DFT results

[r2SCAN meta-GGA] excess fluorine atom in a-TaC, in one cell, at the highest saddle of the easiest endless path, with nearby atoms Ta 1.97, Ta 2.12, C 2.15 Å away (remark: a learned potential made the glass; no mode is imaginary here, as the unstable one also moves the host): vibrational frequency of F in the fixed host (lowest of three modes) = 156 cm⁻¹, vibrational frequency of F in the fixed host (middle of three modes) = 397 cm⁻¹, vibrational frequency of F in the fixed host (highest of three modes) = 615 cm⁻¹
[rev-vdW-DF2] transition state for diffusion of F into the Mo/Si-terminated tetragonal MoSi2(110) surface, the most weakly bound atom of an adsorbed layer of 9.3 F atoms/nm² (5 per cell), with the others left on the surface, between its most stable site on the surface and that 2.15 to 4.3 Å deep (remark: rough, as the saddle is mainly a motion of other atoms; the saddle leads to a state with another adatom moved): vibrational frequency of F in the fixed host (lower of two modes across the path) = 361 cm⁻¹, vibrational frequency of F in the fixed host (higher of two modes across the path) = 437 cm⁻¹